| Crystal | Symmetry | Case | Theory | Remark | Result |
|---|---|---|---|---|---|
| ordered Sr<sub>0.5</sub>Ca<sub>0.5</sub>ZnSn | P3m1 | - | rev-vdW-DF2 | - | average DOS within approximately ±0.4 eV of the Fermi level 0.167 states/eV per atom |
| (11-20)-oriented Ca<sub>2</sub>NH surface | R-3m | 3.5 Å film | GW (G₀W₀@r2SCAN) | - | theoretical energy band gap 2.5 eV |
| BeZnTe<sub>2</sub> | Pmc2<sub>1</sub> | neutral Zn antisite on the Te site (site 1 of 2), 32-atom cell | HSE06 | - | theoretical largest gap near E<sub>F</sub> 1.037 eV; theoretical E<sub>LUMO</sub> − E<sub>HOMO</sub> 1.037 eV; total magnetization of the cell 2 Bohr magnetons |
| (010)-oriented Nb<sub>3</sub>Ru surface | Cmcm | 9.0 Å film | SevenNet-0 (machine-learned potential) | - | surface energy per unit area 2.0 J/m² |
| Zr2S3Se | - | Cl substituting for S (site 1 of 3) in a sheet, 1 in 18 | HSE06 | - | workfunction 5.2 eV |
| ordered Hg<sub>0.25</sub>Zn<sub>0.75</sub>Te | Pmn2<sub>1</sub> | Ag dopant on a Hg site, 1 in 4 | r2SCAN | - | unit-cell parameter a 8.715 Å; length of lattice vector b 7.595 Å; c 7.216 Å; mean dopant-site bond length (CN = 4) 2.770 Å; relative change in volume per atom -0.916 % |
| La2Ag3GaAl4 | P-4m2 | Pb substituting for Ga, 1 in 4 | r2SCAN | - | substitutional energy 0.6 eV |
| ordered Si<sub>0.5</sub>Ge<sub>0.25</sub>Sn<sub>0.25</sub> | P3m1 | Sb dopant on a Sn site (next to 3 Ge and 1 Si), 1 in 12 | r2SCAN | - | unit-cell parameter a 4.103 Å; c 19.98 Å; mean dopant-site bond length (CN = 4) 2.626 Å; relative change in volume per atom 0.224 % |
| Bi<sub>2</sub>LaAlO<sub>6</sub> | R3 | - | PBEsol | - | m<sub>e</sub>* 0.88 mₑ |
| Tl<sub>4</sub>InI<sub>5</sub> | - | film with its surfaces parallel to the (010) planes, about 10 Å thick, with Au for the outermost In | LDA | - | ionization potential (IP) 5.3 eV |
| SrGeSe3 | C2/m | neutral Sr vacancy, 30-atom cell | r2SCAN | - | avg. 1NN radial relaxation around the defect (+ outward, − inward) 0.113 Å; displacement d<sub>max</sub> of the most displaced host atom 1.543 Å |
| Pd<sub>2</sub>Au<sub>2</sub>Ag<sub>3</sub> | C2/m | - | LDA | doubtful: it includes the strain energy of another functional's geometry | enthalpy of formation -0.1 eV/atom |